DFT results

At the rev-vdW-DF2//r2SCAN+rVV10 level, the reaction AlCl3(g) → AlCl2* + Cl* (dissociative adsorption) at two bonded surface atoms (bare Si and bare Si) on otherwise H-covered Si(110) (1.25 nm² cell) (remark: r2SCAN+rVV10 missed its lab check on barriers; a higher saddle may lie on the way; the saddle covers only a later part of the step; the saddle covers only part of the step) shows a reverse activation energy of 0.02 eV.